Calculated properties

| compound | space group | method | remark | heat of formation [eV atom⁻¹] |
|---|---|---|---|---|
| tetragonal Al₃IrCa | I4mm | r2SCAN+SOC | - | -0.57 |
| Ga3AlSb3As | Cm | HSE06 hybrid DFT | doubtful: it includes the strain energy of another functional's geometry | -0.29 |
| rhombohedral cesium strontium trifluoride | R3̄c | r2SCAN meta-GGA | - | -3.68 |
| tetragonal CdAu₂SiS₄ | I4̄2m | HSE06 hybrid DFT | - | -0.38 |
| tetragonal lithium aluminum disulfide | I4̄2d | r2SCAN+D3(BJ) | doubtful: it includes the strain energy of another functional's geometry | -1.54 |
| Ba3Hf2PbO9 | P-3m1 | HSE06 hybrid DFT | - | -2.87 |
| orthorhombic Sr₃CaS₄ | Cmmm | HSE06 hybrid DFT | - | -2.32 |
| triclinic In₆N₂P₂SbAs | P1 | HSE06 hybrid DFT | - | -0.04 |
| tetragonal dicesium pentafluoroaluminate | P4/mmm | PET-MAD-S 1.6 (machine-learned potential) | - | -3.53 |
| tetragonal NbSc₂Si₂ | P4/mbm | DFT-LDA | - | -0.74 |
| trigonal Ni₂LaBaSb₂ | P3̄m1 | TPSS | doubtful: it includes the strain energy of another functional's geometry | -0.74 |
| Y3Ir2Cu | P4/mmm | DFT-LDA | - | -0.63 |
| Hf2Sn3S10 | P-3m1 | optB88-vdW | doubtful: it includes the strain energy of another functional's geometry | -1.03 |
| orthorhombic MoZr₃ | Imma | HSE06 hybrid DFT | - | 0.18 |
| rhombohedral NiZnLa₂O₆ | R3̄ | optB86b-vdW | doubtful: it includes the strain energy of another functional's geometry | -2.52 |
| tetragonal CdHgC₄N₄S₄ | I4̄ | HSE06 hybrid DFT | doubtful: it includes the strain energy of another functional's geometry | 0.17 |
| tetragonal Sn₈AgCuPd₂ | I4/mmm | rev-vdW-DF2 | - | -0.09 |
| orthorhombic W₃Ti₃Si₄ | Amm2 | GAM | doubtful: it includes the strain energy of another functional's geometry | -0.83 |
| triclinic Ga₅InN₄As₂ | P1 | r2SCAN meta-GGA | - | -0.29 |
| ScMgAl | Imma | GGA-PBEsol | - | -0.20 |
| Ca2S3O3 | C2 | r2SCAN meta-GGA | - | -1.55 |
| monoclinic Bi₂ScSbSe₂Te₄ | Pm | HSE06+D3(BJ) | - | -0.62 |
| cubic PtNbTi₂ | Fm3̄m | AM05 | - | -0.56 |
| rhombohedral CuNiSr₂ | R3m | SCAN+rVV10 | - | -0.04 |
| NaGaH | R-3m | WC | - | -0.20 |
| rhombohedral GaInP₂ | R3̄m | PET-OMat-S (machine-learned potential) | - | -0.19 |
| triclinic GaAl₃Ba₂O₈ | P1 | GGA-PBEsol | - | -2.87 |
| rhombohedral SrBaKO₆I | R3 | GGA-PBEsol | - | -1.78 |
| monoclinic PbAg₂Br₄ | C2/m | MS0 | - | -0.63 |
| La2Pd2SnAs | P-6m2 | vdW-DF3-opt2 | doubtful: it includes the strain energy of another functional's geometry | -1.04 |
| ZnIn2SnAs4 | I-42m | GGA-PBEsol | - | -0.17 |
| Ti2MoAlC2 | P3m1 | MACE-MPA-0 (machine-learned potential) | - | -0.62 |